Computed values

According to r²SCAN, tetragonal Sc2RhAl (P4/mmm, No. 123) has a Sc 3d contribution to N(EF) in states per eV per Sc atom of 0.55, a Rh 4d contribution to N(EF) in states per eV per Rh atom of 0.43 and an Al 3p contribution to N(EF) in states per eV per Al atom of 0.25.
According to r²SCAN, tetragonal Sr2NiPt3Ga4 (P-4m2, No. 115) has a 4p orbital population per Ga atom (occupied states) of 2.3 and a DOS-weighted average of E − EF over occupied Ga 4p states of -3.21 eV.